First-principles data

Q: What does HSE give for a Si dangling bond (backed by two N and one O) with P in place of the Si near the interface of SiO2 on Si3N4 (0.7 Å into the amorphous Si3N4 from interface 2) (remark: one site in one model; the glass itself may hold the carrier; this method missed its lab check)?
A: The transition level above valence band of amorphous Si3N4 (+1/0) is 0.42 eV and the transition level above valence band of amorphous Si3N4 (-1/-2) is 3.71 eV.